Calculated properties

anosovite-type tantalum(V) nitride, Gd_{Ta} center, Wyckoff position 4c, coordinated by 6 N at an average distance of 2.08 Å by r2SCAN with HSE06 band edges => zero phonon line (electron capture at charge +2) 1.43 eV, relaxation energy (electron capture at charge +2) 0.64 eV, mean phonon energy (electron capture at charge +2) 89 meV, classical barrier to nonradiative capture (electron capture at charge +2) 0.25 eV, emission width at 300 K (electron capture at charge +2) 0.58 eV
B-Nb2O5 (C2/c), Ba on Nb's site by HSE => zero phonon line (electron capture at charge 0) 2.30 eV, relaxation energy (electron capture at charge 0) 1.31 eV, mean phonon energy (electron capture at charge 0) 87 meV, lower bound on the Huang Rhys factor (electron capture at charge 0) 15.2, classical barrier to nonradiative capture (electron capture at charge 0) 0.18 eV, emission peak if radiative (electron capture at charge 0) 0.99 eV
MgZn3Se4 (P-43m), Nb on Mg's site, an ordered alloy by DD-RSH-CAM => zero phonon line (electron capture at charge +2) 2.55 eV, relaxation energy (electron capture at charge +2) 0.39 eV, mean phonon energy (electron capture at charge +2) 26 meV, lower bound on the Huang Rhys factor (electron capture at charge +2) 15.0, classical barrier to nonradiative capture (electron capture at charge +2) 3.02 eV, emission peak if radiative (electron capture at charge +2) 2.16 eV